1. amorphous indium-zinc oxide (1:2 In:Zn), Zn atom (bonded to 5 O; to 4 O without the defect; 3.81 Å from the defect) at an O vacancy (charge +2; the missing O was bonded to 1 In and 3 Zn; nearest metals In at 2.3 Å, Zn at 2.4 Å, Zn at 2.5 Å, Zn at 2.7 Å and Zn at 3.3 Å): HSE06 on r2SCAN geometries (remark: such values missed their lab check; a learned potential made the glass) ⁶⁷Zn NQCC (C_Q) -10.1 MHz
2. ClF3 on the fluorinated (001) surface of monoclinic HfO2 carrying 7.6 bridging F atoms per nm², molecular adsorbate, areal density 0.95 nm⁻²: ωB97M-V//r2SCAN+rVV10 (remark: not checked against measurements; one of several forms of this termination; the surface is metastable, as it has a lower form; at best metastable, as a reacted form is lower in r2SCAN+rVV10) E_slab+ads − E_slab − E_ads,free -0.89 eV
3. beta-Si3N4 (P63/m), N on Si's site, charge -2, spin 1/2, about C1 symmetry: r2SCAN on HSE06 geometries total spin population on the N atoms 0.92 electrons, total spin population on the Si atoms 0.07 electrons
4. conversion of the SiI3OC(CH3)(CHC(CH3)(O)) adsorbate to acetylacetonate and SiI3 adspecies at the Si-terminated (111) face of CoSi2, acac: acetylacetonate: harmonic transition-state theory on r2SCAN+rVV10//rev-vdW-DF2 (remark: the same calculation in rev-vdW-DF2 missed its lab check on barriers; a lower, chelated state may have been missed; only an estimate, as no saddle converged) log10 of the rate constant of the forward reaction in s⁻¹ at 200 °C 6.0, log10 of the rate constant of the forward reaction in s⁻¹ at 300 °C 7.4, log10 of the rate constant of the forward reaction in s⁻¹ at 400 °C 8.4
5. a Si vacancy near the interface of Si4O5N2 on Si(001), 5.0 Å into the Si from interface 2, at a site bonded to 4 Si: DFT-HSE06 (remark: one site in one model; one charge is only metastable; a nearby site is lower; a lower state of another sort isn't counted; this method missed its lab check; includes rebonding) vertical trap level E_T − E_V(Si) for charge +1 → 0 0.43 eV, E_rel (q: +1 → 0, after the vertical transition) 0.63 eV, offset ΔQ of the potential energy minima in the configuration coordinate diagram, +1/0 10.5 amu^½ Å
6. the gas-phase reaction Si3H8 → Si(SiH3)2 + H2: ωB97M-V//PBE0-D3(BJ) (remark: this method missed its lab check; the saddle lies below the separated products) enthalpy of activation at 298 K (one step) 195.2 kJ/mol, ΔG‡ (298 K, 1 bar), one step 194 kJ/mol, ΔG‡ (500 K, 1 bar), one step 193 kJ/mol, ΔG‡ (700 K, 1 bar), one step 193 kJ/mol
7. interstitial H near the interface of amorphous HfO2 on amorphous In2O3, 3.0 Å into the amorphous HfO2 from interface 2, bonded to 1 O at charge +1, bonded to 3 Hf at charge -1, Fermi level at the VBM of amorphous In2O3, against H2 molecules: DFT-r2SCAN (remark: one site in one model; not checked against measurements) formation energy of the +1 charge state -1.97 eV
8. Si–O bond cleavage in Si(OH)3-OSi(OH)3 (a cluster model of SiO2) by OH⁻ in aqueous solution, associative pathway, 4 additional explicit waters, etchant concentration 1 mol/L: ωB97M-V/SMD//B3LYP-D4 (remark: this method missed its lab check; the change with temperature is unreliable) free energy of activation ΔG_act (80 °C, max. rise from reactants or any prior minimum) 67.9 kJ/mol, base-10 logarithm of the per-bond Eyring rate in s⁻¹ at 80 °C and an etchant concentration of 1 mol L⁻¹ 2.8